We ran PET-OMAD-S (machine-learned potential) on scandium aluminum nitride (Sc₃AlN₄) (Cmmm, #65) (+0.8% biaxial strain in the (001) plane) and found that its min. optical phonon freq. at Γ (imag. as negative) is 160.0 cm⁻¹.